{"compound": "Sr3AlAs3", "space_group": "No. 64", "system": "holes", "method": "HSE06 + spin-orbit coupling", "highest power factor over relaxation time (300 K) [×10¹⁰ W/(m K² s)]": 6.2, "highest power factor over relaxation time (600 K) [×10¹⁰ W/(m K² s)]": 15, "highest power factor over relaxation time (900 K) [×10¹⁰ W/(m K² s)]": 21}
{"compound": "Ba2PdH4", "space_group": "No. 62", "system": "electrons", "method": "HSE06 + spin-orbit coupling", "highest power factor over relaxation time (300 K) [×10¹⁰ W/(m K² s)]": 13, "highest power factor over relaxation time (600 K) [×10¹⁰ W/(m K² s)]": 38, "highest power factor over relaxation time (900 K) [×10¹⁰ W/(m K² s)]": 55}
{"compound": "wurtzite-derived MgGeN2", "system": "holes", "method": "HSE06 + spin-orbit coupling", "highest power factor over relaxation time (300 K) [×10¹⁰ W/(m K² s)]": 8.5, "highest power factor over relaxation time (600 K) [×10¹⁰ W/(m K² s)]": 24, "highest power factor over relaxation time (900 K) [×10¹⁰ W/(m K² s)]": 34}
{"compound": "Ba2GeSe2S2", "space_group": "No. 11", "system": "holes", "method": "HSE06 + spin-orbit coupling", "highest power factor over relaxation time (300 K) [×10¹⁰ W/(m K² s)]": 5.2, "highest power factor over relaxation time (600 K) [×10¹⁰ W/(m K² s)]": 12, "highest power factor over relaxation time (900 K) [×10¹⁰ W/(m K² s)]": 16}